Simulation summary

Mn3SnBi (Pnma), (011) surface / r2SCAN / adsorption energy of whole CO2 in r2SCAN: -1.01 eV
Hg2 In1 Sr1(010) surface (Cmcm) / r2SCAN / adsorption energy of whole CO2 in r2SCAN: -0.56 eV